Within HSE06, Cu4Te4Ti in #121 is found to have a calculated band gap of 1.6 eV. Hf2S4Br3Cl in P1 was studied in HISS, where its calculated band gap equals 3.0 eV. Within HSEsol, Cl2HfI4Rb2 in #12 (+0.5% axial strain in the [100] direction) is found to have a calculated band gap of 3.3 eV. Within HISS, AgAu2KSe2 in #12 is found to have a calculated band gap of 2.1 eV. Within LDA, PdS3Si in #12 (-2.25% [010] uniaxial strain, lateral dimensions fixed) is found to have a calculated band gap of 1.0 eV. Within r2SCAN+D3(BJ), RbAlSi in P63/mmc is found to have a calculated band gap of 0.5 eV. CdK2Te2 in #72 was studied in CAM-B3LYP, where its calculated band gap equals 5.1 eV. tetragonal zircon bismuth orthovanadate ((001) plane strained biaxially by +0.75%) was studied in r2SCAN, where its calculated band gap equals 2.9 eV. Within HSE06, HfTi2N2 in C2/m is found to have a calculated band gap of 0.0 eV. Within GW (G₀W₀@PBEsol), CdMgSe2TeZn in #1 is found to have a calculated band gap of 2.1 eV. In experiments on ZnS (4H, P63mc) at ambient pressure, the band gap is 3.85 eV. 4H-zinc(II) sulfide (at 7.5 GPa) was studied in r2SCAN, where its calculated band gap equals 3.1 eV. Experiment gives Cr2GaC (Cr2AlC type, P63/mmc) a band gap of 0 eV (a metal, no gap). chromium gallium carbide in #12 was studied in HSE06, where its calculated band gap equals 0.0 eV.